* LaScSi (I4/mmm), (001) surface: r2SCAN specific surface energy 0.6 J/m^2
* cesium antimony bromide (Cs3Sb2Br9) (P-3m1): r²SCAN+rVV10 mass density 4.40 g/cm^3, energy above the lowest-energy combination of other phases -34 meV/atom, energy of cohesion 2.87 eV atom⁻¹
* CdBe2SiSe5 (P1): r2SCAN calculated minimum direct band gap 2.75 eV
* TlBiCl6 (P312): optB86b-vdW mass density 4.39 g/cm^3, energy above the lowest-energy combination of other phases 8 meV/atom
* rubidium hydrosulfide (RbHS) (Pnma): r2SCAN volume per atom 27 A^3/atom
* RbTmO2 (R-3m): HSE06 (remark: 4f levels left out) calculated energy band gap 5.2 eV
* Pb2BiF7 (I4): r2SCAN E_form -2.6 eV atom⁻¹
* Cu4TiSe4 (P-43m): r2SCAN volume per atom 20 A^3/atom
* NeWS2 (P-6m2): r²SCAN+rVV10 E_form -0.7 eV atom⁻¹
* Ba6Nb2O11 (Cm): HSE06 calculated minimum direct band gap 4.61 eV
* sodium thioarsenate (Na3AsS4) (P-421c): r2SCAN E_form -0.9 eV atom⁻¹
* K3TiF7 (R-3m): HSE06 calculated energy band gap 4.9 eV
* double perovskite Ba2ScSbO6: r2SCAN E_form -3.0 eV atom⁻¹
* lutetium (Lu) (P63/mmc), (10-11) face: PBE E_vac − EF 3.3 eV [measured: Lu (hcp, P63/mmc): work function 3.3 eV]
* Y2Co2I (Cmmm): r2SCAN E_form -0.3 eV atom⁻¹
* WS2 doped to 10^20.7 cm⁻³ with niobium and grown at 1100 °C with the anion chemical potential a fraction 0.95 of the way from the anion-poor to the anion-rich limit: r²SCAN log10 hole carrier concentration (cm-3) 20.70, acceptor ionization energy 0.110 eV, log10 dopant solubility [cm^-3] 20.78, chemical-potential supersaturation -0.0643 eV